Computed values

## MgPt6Pd in Fm-3m, neutral vacant Pt site, vs. pure elements, 32 atoms/cell
r2SCAN results
remark: doubtful
formation energy: 1.6 eV

## ZrTi2MoGe2 in P4mm
PBEsol results
compression modulus: 160 GPa

## BaSrPtGe in R3m, Ga-on-Ge substitution, 1 in every 7 substituted
mBEEF results
remark: doubtful: it includes the strain energy of another functional's geometry
energy of substitution: 0.2 eV

## Mn6WCr in Amm2
PBEsol results
average volume per atom: 11 Å3/atom

## SrZnCl4 in I41/a, (001) surface, 10.7 Å film
r2SCAN results
surface formation energy: 0.2 J m-2

## Cd3Hg2Se5 in Cm, Mg-on-Cd substitution (site 2 of 2), 1 in every 9 substituted
LDA results
calculated highest occupied to lowest unoccupied eigenvalue gap: 0.000 eV

## RuRhNi2Al4 in P4/mmm, Ag-on-Ru substitution, 1 in every 4 substituted
r2SCAN results
energy of substitution: 2.0 eV

## (001)-oriented Au5Sn4 surface in I4/m, 8.1-Å-thick slab
r2SCAN results
surface formation energy: 0.5 J m-2

## BaLaBi in I4/mmm, (100) surface, 4.9 Å film
HSE06 results
remark: doubtful: it includes the strain energy of another functional's geometry
surface formation energy: 0.6 J m-2

## KHBr2 in I4/mcm, Se-on-Br substitution, 1 in every 16 substituted
r2SCAN results
remark: doubtful: two programs disagree under PBEsol
highest spin moment of any atom: 0.141 Bohr magnetons

## L12 PtNi3, Zn-on-Ni substitution, 1 in every 24 substituted
PBEsol results
average DOS within approximately ±0.4 eV of the Fermi level: 1.469 states/eV per atom
near-E_F spin polarization: -48.60 %
total spin moment m_s of the cell: 17.55 Bohr magnetons
highest spin moment of any atom: 0.740 Bohr magnetons

## (110)-oriented NbMo8 surface in I4/mmm, 20.0-Å-thick slab
PBEsol results
work function φ: 4.6 eV